## Sn5Ge5Si6 (space group P3m1), neutral Si vacancy (site 3 of 6), 48-atom cell, from the pure elements
PBEsol results
remark: doubtful
formation energy E_f: -0.78 eV

## Ca4H2F2BrCl3 (space group Fmm2, orthorhombic)
HSE06+D3(BJ) results
ΔE_f: -2.58 eV/atom

## Sc2ZrGa2 (space group P4/mbm, tetragonal)
r²SCAN results
DOS within ~0.2 eV of E_F: 1.142 states/eV per atom

## AlB3P2As2 (space group P3m1, trigonal), Se incorporated on the P sublattice (site 1 of 2), substitution level 1/8
TPSS results
DOS within ~0.4 eV of E_F: 0.166 states/eV per atom

## Y2Pt3PdGa2 (space group P3m1, trigonal)
HSE06 results
DOS within ~0.4 eV of E_F: 0.428 states/eV per atom

## Pb2SnSeTe2(11-20) surface (space group P3m1, trigonal), slab thickness = 4.4 Å
optB86b-vdW results
remark: doubtful: it includes the strain energy of another functional's geometry
surface formation energy: 0.37 J/m2

## Cr2CoB2 (space group P4/mbm, tetragonal), neutral B vacancy, cell size N_atoms = 40
HSE06 results
DOS within ~0.4 eV of E_F: 0.218 states/eV per atom
spin polarization ratio near the Fermi energy: 7.24 %
total spin moment per cell: 42.08 μ_B
largest local magnetic moment (spin contribution): 2.042 μ_B

## BeCdZn2S4 (space group R3m, rhombohedral), neutral interstitial Cu atom, cell size N_atoms = 32
HSE06 results
calculated largest gap near E_F: 2.145 eV
calculated ε(lowest unoccupied) − ε(highest occupied): 0.000 eV

## TiVCSi (space group Pmm2, orthorhombic), neutral antisite vanadium on the Ti sublattice (12-fold site), cell size N_atoms = 32
LDA results
DOS within ~0.4 eV of E_F: 0.670 states/eV per atom

## AgSe2NbO7 (space group Cmcm, orthorhombic), Bi incorporated on the Se sublattice, substitution level 1/8
rVV10 results
substitution energy: -1.02 eV

## CoNiSi(001) surface (space group Pnma, orthorhombic), slab thickness = 7.0 Å
PBEsol results
DOS within ~0.2 eV of E_F: 0.840 states/eV per atom

## ordered Cd0.25Zn0.75O (space group Pmn2_1, orthorhombic), Ag incorporated on the Cd sublattice, substitution level 1/4
PBEsol results
substitution energy: 2.87 eV